First-principles data

Mg₅Rh₆Sn (0 1 0) (Cmmm, #65), 19.7 Å film / vdW-DF-cx (remark: doubtful) / density of states within about 0.2 eV of the Fermi level: 0.504 states/eV per atom
CrZn₃Zr₄ (1 1 0) (P4/mmm, #123), 11.6 Å film / HSE06 hybrid DFT / density of states within about 0.2 eV of the Fermi level: 0.349 states/eV per atom / spin polarisation near the Fermi level: -27.60 % / largest spin moment on one atom: 3.544 μB